Within hybrid DFT (HSE06), TlCuCd2Sb2S6 (space group I-42m, no. 121) is found to have a theoretical band gap of 2.18 eV.
The (10-10) surface of SiBCP (space group P3m1, no. 156) was studied in DFT (r2SCAN) (remark: may be polar), where its surface energy equals 2.31 J/m2.